{"compound": "monoclinic hafnium oxide", "system": "Lu_Hf-Ta_Hf pair, charge 0, atom: Lu with 7 O at 2.14 to 2.31 Å, part of the defect", "method": "PBEsol ΔSCF on r²SCAN geometries", "remark": "such values missed their lab check, which had only other elements", "Lu 4d binding energy minus that of lutetium substituting for hafnium in charge state -1 [eV]": 0.28}